| Compound | Case | Functional | Remark | Result |
|---|---|---|---|---|
| NbF5 adsorbed on hydroxylated α-cristobalite SiO2(101) with 4.9 single Si–OH groups per nm² | not dissociated, surface concentration 0.61E14 cm-2 | RPBE-D3//r2SCAN+rVV10 | the same calculation in r2SCAN+rVV10 missed its lab check; counts from the monomer, though the vapour can be largely dimers | adsorption energy E_ads (negative = exothermic) -0.83 eV |
| Hf(NMe2)4 adsorbed on bare monoclinic ZrO2(-111) | coverage 0.75 per nm², intact | r2SCAN+rVV10 | not checked against measurements | adsorption energy E_ads (negative = exothermic) -3.73 eV |
| AlH3 adsorbed on Mo(110) | - | rev-vdW-DF2 | this method missed its lab check; some starts fell apart, so it may be short-lived | E_ads (negative if bound) -3.19 eV; formation energy with respect to solid Al and gas-phase H2 -1.81 eV |
| TaCl5 adsorbate on a clean bixbyite Y2O3(111) slab | not dissociated, surface concentration 0.52E14 cm-2 | RPBE-D3//r2SCAN+rVV10 | not checked against measurements | adsorption energy E_ads (negative = exothermic) -3.52 eV |
| SiMe3(NMe2) adsorbed on Si(100)-(2×1), with one OH and one H on each dimer, and every OH on the same side of the row | not dissociated, surface concentration 0.85E14 cm-2 | RPA@PBEsol//r2SCAN+rVV10 | not checked against measurements | adsorption energy E_ads (negative = exothermic) -0.62 eV |
| imidazole adsorbed on amorphous Si3N4 with 4.3 NH2 and 4.3 NH per nm² | coverage 0.86 per nm², intact | RPBE-D3//r2SCAN+rVV10 | not checked against measurements; one small patch, and a learned potential made the glass; the surface is metastable, as it has a lower form | adsorption energy E_ads (negative = exothermic) -0.97 eV |
| O2 adsorbed on the hydrogen-terminated Si0.5Ge0.5(100) surface with a (2×1) dimer reconstruction and a single H on each dimer atom | not dissociated, surface concentration 0.82E14 cm-2 | HSE06-D3//r2SCAN+rVV10 | not checked against measurements; one random arrangement of the alloy; at best metastable, as a reacted form is lower in r2SCAN+rVV10; a bond of the surface opens | adsorption energy E_ads (negative = exothermic) 0.04 eV |
| adsorbed BH3 on Ru(10-15) | - | r2SCAN+rVV10//rev-vdW-DF2 | the same calculation in rev-vdW-DF2 missed its lab check | E_ads (negative if bound) -3.20 eV |